According to r2SCAN on r2SCAN+rVV10 geometries, a surface Hf atom (bonded to 3 O and 3 F, and to O of the adsorbate; 2.7 Å below the adsorbate-free surface's top heavy atom) beside intact adsorbed EtOH on amorphous HfO2 with 6.7 F per nm² (coverage 0.84 per nm²) (remark: one small patch, and a learned potential made the glass; the surface is metastable, as it has a lower form; a bond of the surface opens) has a ground-state partial charge on Hf from Bader analysis of 2.70 e and a Bader atomic charge q(Hf) in the core-hole final state, hole charge counted of 2.87 e.